Simulation summary

surface reaction CNH2_ads → NH2_ads + C_ads over Mo(111) / harmonic transition-state theory on rev-vdW-DF2 (remark: this method missed its lab check on barriers; a lower minimum than the products' lies just after the saddle) / log10 of the backward rate constant in site⁻¹ s⁻¹ at 300 °C and unit coverages 0.1
reaction Ru(PhEt)(chd)* + O* → Ru(PhEt)* + cyclo[CH(O)CH2CH2CHCHCH]* on Ru(10-15), PhEt: ethylbenzene, chd: 1,3-cyclohexadiene / harmonic transition-state theory on RPBE//rev-vdW-DF2 (remark: the barrier may be far too high, as the path may not begin at the reactant's lowest pose; the path may not begin at the reactant's pose; DFT didn't follow the whole path) / log10 of the backward rate constant in site⁻¹ s⁻¹ at 300 °C and unit coverages -9.8
the reaction Mo(NH)Cl* → Mo(NH)* + Cl* on Mo/N-terminated β-Mo2N(001) / harmonic transition-state theory on optB88-vdW//rev-vdW-DF2 (remark: the same calculation in rev-vdW-DF2 missed its lab check on barriers; the program warned about an electronic state) / log10 of the backward rate constant in site⁻¹ s⁻¹ at 300 °C and unit coverages 10.7
surface step Ta(CH3)3Cl2* + AlCl2* → Ta(CH3)3Cl* + AlCl3* on the aluminum-terminated (110) face of Al3Ta / harmonic transition-state theory on r²SCAN+rVV10//rev-vdW-DF2 (remark: the same calculation in rev-vdW-DF2 missed its lab check on barriers; the barrier may be too low, as DFT didn't follow the whole path; no saddle, as the path falls straight to the products) / log10 of the backward rate constant in site⁻¹ s⁻¹ at 300 °C and unit coverages -10.0
reaction chain-C6* → 2 CCC* on Si-terminated tetragonal MoSi2(112), chain-C6: a chain of bare carbon atoms / harmonic transition-state theory on r²SCAN+rVV10//rev-vdW-DF2 (remark: the same calculation in rev-vdW-DF2 missed its lab check on barriers; the surface itself rearranges) / log10 of the backward rate constant in site⁻¹ s⁻¹ at 300 °C and unit coverages -9.6
reaction Al(CH3)2(Cp)* → Al(CH3)2* + (Cp)* on Al-terminated θ-CuAl2(001) / harmonic transition-state theory on RPBE//rev-vdW-DF2 (remark: DFT didn't follow the whole path) / log10 of the backward rate constant in site⁻¹ s⁻¹ at 300 °C and unit coverages 6.1 / log10 of the reaction probability per gas-surface collision at 300 °C -10.8
elementary step SiH4(ad) → SiH3(ad) + H(ad) on acac-modified Rh(111) (ligand density 1.3 nm⁻²), 1.57 nm² cell, acac: acetylacetonate / harmonic transition-state theory on r²SCAN+rVV10//rev-vdW-DF2 (remark: the same calculation in rev-vdW-DF2 missed its lab check on clean surfaces' barriers; a bond is so stretched that an adsorbate may be little more than its pieces; an adsorbed state may be short-lived; the path may rise further; only an estimate, as no saddle converged; the slab's lower magnetic state isn't used; further bonds break past the saddle) / log10 of the backward rate constant in site⁻¹ s⁻¹ at 300 °C and unit coverages -13.4
CH3C* → CH3* + C* on Al-terminated γ-TiAl(110) / harmonic transition-state theory on rev-vdW-DF2 (remark: this method missed its lab check on barriers; a lower minimum than the products' lies just after the saddle) / log10 of the backward rate constant in site⁻¹ s⁻¹ at 300 °C and unit coverages 3.8
the reaction SiH3OC(CH3)(CHC(CH3)(O))* → acac* + SiH3* on Si-terminated IrSi(011) (axes b < a < c), acac: acetylacetonate / harmonic transition-state theory on optB88-vdW//rev-vdW-DF2 (remark: the same calculation in rev-vdW-DF2 missed its lab check on barriers; the path may rise further; it probably has a faster way to split; only an estimate, as no saddle converged; further bonds break past the saddle) / log10 of the backward rate constant in site⁻¹ s⁻¹ at 300 °C and unit coverages -3.4 / log10 of the reaction probability per gas-surface collision at 300 °C 0.0
the reaction Ni(tmeda)Cl2* + AlI3* → Ni(tmeda)Cl* + AlClI3* on Al/Ni-terminated NiAl(110), tmeda: tetramethylethylenediamine / harmonic transition-state theory on r²SCAN+rVV10//rev-vdW-DF2 (remark: the same calculation in rev-vdW-DF2 missed its lab check on barriers; an adsorbate has partly split; the saddle is mainly another motion than the bond's breaking; further bonds break past the saddle) / log10 of the backward rate constant in site⁻¹ s⁻¹ at 300 °C and unit coverages 2.2
the reaction IrCl(CO)3* + Zn(C2H5)* → Zn(C2H5)Cl* + Ir(CO)3* on Ir(111) / harmonic transition-state theory on rev-vdW-DF2 (remark: this method missed its lab check on barriers; a bond is so stretched that an adsorbate may be little more than its pieces; no saddle, and the path may rise further) / log10 of the backward rate constant in site⁻¹ s⁻¹ at 300 °C and unit coverages 11.9
SiF3CH3* dissociation to SiF2CH3* + F* on the NiSi(111) surface exposing both Ni and Si / harmonic transition-state theory on RPBE//rev-vdW-DF2 / log10 of the backward rate constant in site⁻¹ s⁻¹ at 300 °C and unit coverages -3.7 / log10 of the reaction probability per gas-surface collision at 300 °C -14.9
surface reaction Co(C2H4)Cl_ads → CoCl_ads + C2H4_ads at the Al/Co-terminated (110) surface of CoAl / harmonic transition-state theory on r²SCAN+rVV10//rev-vdW-DF2 (remark: the same calculation in rev-vdW-DF2 missed its lab check on barriers; the energy of spin polarization is rev-vdW-DF2's; the program warned about an electronic state; may be too high, as its change with spin is borrowed; the slab's lower magnetic state isn't used) / log10 of the backward rate constant in site⁻¹ s⁻¹ at 300 °C and unit coverages 5.8
TaH_ads → Ta_ads + H_ads on TaSi2(10-12), Si-terminated / harmonic transition-state theory on rev-vdW-DF2 (remark: this method missed its lab check on barriers) / log10 of the backward rate constant in site⁻¹ s⁻¹ at 300 °C and unit coverages 10.7
I loss from SiH3I* to give SiH3* and I* on the Si-terminated (111) facet of C54-type TiSi2 already carrying 15.4 Si adatoms per nm², surface cell area 1.36 nm² / harmonic transition-state theory on rev-vdW-DF2 (remark: this method missed its lab check on clean surfaces' barriers; the surface itself rearranges; the layer rearranges into a lower form than its reference; the layer is metastable) / log10 of the backward rate constant in site⁻¹ s⁻¹ at 300 °C and unit coverages -4.5
dissociation of adsorbed AlHCl2 into adsorbed AlCl2 and H on Cu(111) / harmonic transition-state theory on optB88-vdW//rev-vdW-DF2 (remark: the same calculation in rev-vdW-DF2 missed its lab check on barriers) / log10 of the backward rate constant in site⁻¹ s⁻¹ at 300 °C and unit coverages 11.7 / log10 of the reaction probability per gas-surface collision at 300 °C 0.0